Calculated properties

[r2SCAN+rVV10] monoclinic CsNaLaCl5 (C2/c): formation energy = -2.5 eV per atom
[r2SCAN] Mg2Zn2Al3 (C2/m): resistivity times mean free path along worst axis = 14.9 ×10⁻¹⁶ Ω m²
[r2SCAN] Zn2Ga3Al (P21/m): permittivity at 633 nm (ε1) = -20, permittivity at 633 nm (ε2) = 43
[r2SCAN] orthorhombic RhGa2Ge (Cmcm): mean Bader basin volume (Rh) = 17.9 Å³, mean Bader basin volume (Ga) = 15.0 Å³, mean Bader basin volume (Ge) = 16.4 Å³
[r2SCAN] SrMnO3 (C2/c): mean field temperature = 568 K, Curie Weiss temperature = -526 K, magnon bandwidth = 108 meV, fastest magnon speed = 39 km/s, slowest magnon speed = 4.5 km/s
[r2SCAN] tetragonal Ba3Au2Zn (P4/mmm): interband ε2 (0.5 eV) = 46, interband ε2 (0.75 eV) = 12, interband ε2 (1 eV) = 9.1, interband ε2 (1.25 eV) = 10, interband ε2 (1.5 eV) = 10, interband ε2 (2 eV) = 6.5
[r2SCAN] La2CdIn5 (I4/mmm): colour CIELAB (L*) = 89, colour CIELAB (a*) = -1, colour CIELAB (b*) = 5, colour CIELAB (C*) = 5
[r2SCAN] hexagonal Hf2MnFe3 (P63/mmc): site moments (Hf) = -0.64 μB, site moments (Mn) = 2.76 μB, site moments (Fe) = 2.37 μB
[r2SCAN] monoclinic MgNb5Rh6 (P2/m): resistivity times mean free path along worst axis = 26.1 ×10⁻¹⁶ Ω m²
[r2SCAN] tetragonal Y2ScPt7P3 (I-4m2): nearest neighbours (Pt–P) = 2.31 Å, nearest neighbours (Pt–Pt) = 2.85 Å, nearest neighbours (Sc–Pt) = 2.85 Å, nearest neighbours (Y–P) = 3.01 Å
[r2SCAN] tetragonal LiHgInF6 (P42nm): energy above hull = 40 meV/atom, cohesive energy = 3.55 eV/atom, density = 5.88 g/cm³, formation energy with spin-orbit coupling = -2.458 eV/atom
[r2SCAN+SOC] RbYbBr3 (Pnma): valence spin splitting = 0.00 meV, valence spin splitting coefficient α = 0.00 eV Å, conduction spin splitting = 0.00 meV, conduction spin splitting coefficient α = 0.00 eV Å